crystal & case & functional & remark & result \\
\hline
In-Ga-Zn oxide (amorphous, 2:2:1 metal atomic ratio) & O atom (bonded to 2 In and 1 Ga; 3.59 Å from the defect) at interstitial H (charge -1; as a hydroxyl; nearest metals Ga at 2.7 Å, In at 2.7 Å, In at 2.8 Å, In at 2.9 Å and In at 3.1 Å) & r2SCAN & not checked against measurements; a learned potential made the glass; metals trap two of the electrons, and in HSE06 such forms are almost never as stable as charge +1; without the cell's charged background, about 0.2 eV higher per unit of positive charge; with the core hole its sign may differ & O 1s binding energy shift in the initial-state approximation, relative to the O mean in the pristine film -0.23 eV; initial-state O 1s core-level binding energy shift relative to the same atom in the defect-free structure 0.04 eV \\
In-Ga-Zn oxide (amorphous, 2:1:1 metal atomic ratio) & Zn atom (bonded to 4 O; 3.86 Å from the defect) at an O vacancy holding one H (charge +1; as H on metal; the missing O was bonded to 1 Ga and 2 Zn; nearest metals Ga at 1.9 Å, Zn at 2.0 Å, Zn at 2.8 Å, Zn at 3.0 Å and Zn at 3.3 Å) & r2SCAN & not checked against measurements; a learned potential made the glass; without the cell's charged background, about 0.2 eV higher per unit of positive charge; with the core hole its sign may differ & Zn 1s binding energy shift in the initial-state approximation, relative to the Zn mean in the pristine film 0.06 eV; initial-state Zn 1s core-level binding energy shift relative to the same atom in the defect-free structure -0.10 eV \\